r2SCAN gives BiVTeO₆ in P4̄2₁m a volume of 14.0 Å³/atom.
r2SCAN gives the (100) surface of LuZrPd6 in Fm-3m a surface energy of 1.96 J/m2.
r2SCAN predicts that LiCu₃Tc₆Te₃S₈ in R3̄c has a bulk modulus of 40 GPa.
r2SCAN+U predicts that WBO4 in I41/a has a density of 9.02 g/cm³ and an energy above competing phases of 209 meV/atom.
r2SCAN+rVV10 gives Bi₂HgO₄ in C2/m a net magnetic moment of 0.00 μB/atom.
r2SCAN gives RaTcO₃ in Pm3̄m a largest atomic moment of 1.52 μB, a magnetisation of 0.00 T and a lead of parallel spins over the best other order of -389 meV per magnetic atom.
r2SCAN predicts that a (1 1 1)-oriented surface of LaFeC₂ in Amm2 has a surface energy of 1.24 J/m2.
r2SCAN+rVV10 gives MoO2 in R3m a net magnetic moment of 0.00 μB/atom.